DFT results

crystal, space group, system, method, remark, result
tetragonal InPd12Zr3, #123, -, DFT (PBEsol), -, average DOS within approximately ±0.4 eV of the Fermi level 0.196 states/eV per atom
γ-vanadium dihydride, -, "Sn replacing vanadium, substituted fraction x = 1/16", TM, doubtful: the result may owe much to the strain of another method's geometry, average DOS within approximately ±0.4 eV of the Fermi level 0.552 states/eV per atom; DOS spin polarization near EF 11.28 %; net μ_spin per cell 10.56 μB; largest on-site spin moment 1.178 μB
tetragonal C5NbSi4, #119, -, DFT (PBEsol), -, average DOS within approximately ±0.4 eV of the Fermi level 0.279 states/eV per atom
hexagonal CaIn3, #194, "neutral antisite Ca on the In sublattice, simulation box of 24 atoms", r2SCAN+SOC, -, average DOS within approximately ±0.4 eV of the Fermi level 0.485 states/eV per atom
Mg4Rh3Ni, R-3m, "neutral Rh vacancy (8-fold site), 32-atom cell", OFR2, -, average DOS within approximately ±0.4 eV of the Fermi level 0.627 states/eV per atom
orthorhombic AlCu6Mg, #38, -, r2SCAN meta-GGA, -, average DOS within approximately ±0.4 eV of the Fermi level 0.282 states/eV per atom
cubic CLu3Tl, #221, "Si replacing C, substituted fraction x = 1/8", r2SCAN+SOC, doubtful, average DOS within approximately ±0.4 eV of the Fermi level 0.202 states/eV per atom
tetragonal Ge3Ir4SiY2, #115, -, N12, -, average DOS within approximately ±0.4 eV of the Fermi level 0.497 states/eV per atom
tetragonal La5SnTe4, #87, -, DFT (PBEsol), -, average DOS within approximately ±0.4 eV of the Fermi level 0.568 states/eV per atom
trigonal Mn8NbRu3, #156, "neutral antisite Ru on the Mn sublattice (site 2 of 4), simulation box of 36 atoms", DFT (PBEsol), -, average DOS within approximately ±0.4 eV of the Fermi level 1.132 states/eV per atom
tetragonal Co3Sc4Zn, #123, -, DFT (PBEsol), -, average DOS within approximately ±0.4 eV of the Fermi level 0.587 states/eV per atom; DOS spin polarization near EF 6.56 %; largest on-site spin moment 0.401 μB
rhombohedral CoGaSe8V3, #160, "P replacing Se (next to 1 Ga and 3 V), substituted fraction x = 1/16", DFT (PBEsol), "doubtful: the average over energy may be far from the value at the Fermi level itself, and can even change the other way", average DOS within approximately ±0.4 eV of the Fermi level 0.542 states/eV per atom; DOS spin polarization near EF -4.69 %
tetragonal CaLa2Zn, #99, "neutral Zn vacancy defect, simulation box of 32 atoms", r2SCAN+D3(BJ)-ATM+SOC, -, average DOS within approximately ±0.4 eV of the Fermi level 1.121 states/eV per atom
hexagonal Mn3Ta2V, #194, -, r2SCAN meta-GGA, doubtful, average DOS within approximately ±0.4 eV of the Fermi level 0.781 states/eV per atom; DOS spin polarization near EF 26.11 %; largest on-site spin moment 2.180 μB
HfNi2B2, I4/mmm, "neutral B-on-Ni antisite, 25-atom cell", HSE06 hybrid DFT, -, average DOS within approximately ±0.4 eV of the Fermi level 0.355 states/eV per atom
triclinic Se8V9, #1, "S replacing Se (site 2 of 8), substituted fraction x = 1/16", DFT (PBEsol), -, average DOS within approximately ±0.4 eV of the Fermi level 0.642 states/eV per atom